Within GGA-PBEsol, ordered Ga0.8Al0.2As0.4P0.6 (Imm2, No. 44) (remark: without LO-TO splitting) is found to have a highest zone-center phonon of 424 cm-1.
Within MACE-MPA-0 (machine-learned potential), BaBe2P2 (I4/mmm, No. 139) (remark: without LO-TO splitting) is found to have a highest zone-center phonon of 565 cm-1.
Within PET-OMat-S (machine-learned potential), ordered LaIn0.5Ga0.5O3 (R-3, No. 148) (remark: without LO-TO splitting) is found to have a highest zone-center phonon of 623 cm-1.
Within GGA-PBEsol, Lu7InO12 (Pm, No. 6) (using the Sc7InO12 cell parameters) (remark: without LO-TO splitting) is found to have a highest zone-center phonon of 715 cm-1.
Within GGA-PBEsol, Zn2GeTe4 (I-42m, No. 121) (-0.75% strain applied along the [100] axis) (remark: without LO-TO splitting) is found to have a highest zone-center phonon of 220 cm-1.
Within GGA-PBEsol, Rb2SrIn (P4/mmm, No. 123) (remark: without LO-TO splitting) is found to have a highest zone-center phonon of 78 cm-1.
Mg2CdCuS4 (R3m) was studied in PET-MAD-S 1.6 (machine-learned potential) (remark: without LO-TO splitting), where its highest zone-center phonon equals 357 cm-1.
ScHBrI (P63mc) (on the lattice of YHBrI) was studied in r²SCAN+D3(BJ) (remark: without LO-TO splitting), where its highest zone-center phonon equals 900 cm-1.
Mg2GaSi (Amm2, No. 38) (-2.25% strain applied along the [100] axis) was studied in SevenNet-l3i5 (machine-learned potential) (remark: without LO-TO splitting), where its highest zone-center phonon equals 289 cm-1.
Within PET-OMAD-S (machine-learned potential), TaTe4 (P4/mcc, No. 124) (+0.8% strain applied along the [001] axis) (remark: without LO-TO splitting) is found to have a highest zone-center phonon of 184 cm-1.
Within GGA-PBEsol, CsLi2BiBr6 (R-3, No. 148) (biaxial ε_∥ = -1%, (10-10) plane) (remark: without LO-TO splitting) is found to have a highest zone-center phonon of 259 cm-1.
Experiment gives C (diamond, Fd-3m) a highest zone-centre phonon of 1332 cm⁻¹ (single crystal, T2g, Raman). Within LDA, rhombohedral graphite (C) (R-3m) (remark: without LO-TO splitting) is found to have a highest zone-center phonon of 1591 cm-1.
Within r²SCAN, K4HClBr2 (P2/m, No. 10) (+2.25% biaxial strain parallel to (001), zero out-of-plane strain) (remark: without LO-TO splitting) is found to have a highest zone-center phonon of 457 cm-1.
BePb2Zn2Te5 (R3m, No. 160) was studied in PET-OMat-S (machine-learned potential) (remark: without LO-TO splitting), where its highest zone-center phonon equals 414 cm-1.
Within PET-OMAD-S (machine-learned potential), TaMo3C2N2 (P3m1, No. 156) (remark: without LO-TO splitting) is found to have a highest zone-center phonon of 691 cm-1.
MgMoN2 (P63/mmc, No. 194) (biaxial ε_∥ = +1.5%, (10-10) plane) was studied in vdW-DF3-opt1 (remark: without LO-TO splitting), where its highest zone-center phonon equals 754 cm-1.